DFT (PBEsol) run on Ru diffusion along the coincidence interface of Rh(111) with β-Si3N4(0001), 25:3 coincidence cell, rotation angle 30°, Si3N4 strained by 2% and 2% (remark: the same calculation in r2SCAN missed its lab check; an idealized interface; not relaxed in its magnetic state) finished: E_seg relative to the most stable bulk Rh site (negative = bound) = -0.09 eV